Simulation summary

## free-standing rutile (P42/mnm) SnO$_{2}$(110) slab with 6 cation layers, Ga-doped on Sn sites in a 2×1 cell, 2 Ga and 1 O vacancy per 43 Å² cell, bare, dopants in the outermost cation layer
r2SCAN+rVV10 results
remark: not checked against measurements
mean effective coordination number of Ga: 3.9
mean bond length of Ga: 1.895 Å
mean Bader charge of Ga: 1.90 e
shortest distance from Ga to Ga: 2.81 Å
shortest distance from Ga to O vacancy: 2.36 Å
mean change in the bond vectors far from the dopants: 0.01 Å